1. α-cristobalite SiO2(101) with 4.9 single silanols per nm², C atom (in CF2O; bonded to 2 F and O, and to O of the surface) of reacted COF2 (turned into CHF2O2 (with OH from the slab, on Si)), coverage 0.61 per nm²: r2SCAN ΔSCF on r2SCAN+rVV10 geometries (remark: its lab check passed, but had no case like this; other products may be lower) C 1s core-level binding energy (CLBE, from the surface's pre-adsorption vacuum level, aligned to one measured peak) 298.57 eV